DFT results

r2SCAN gives Rh4Ni (I4/m, tetragonal) (pressure: 10 GPa) a density of electronic states g(E) within roughly 0.2 eV on either side of the Fermi level of 1.379 states/eV per atom.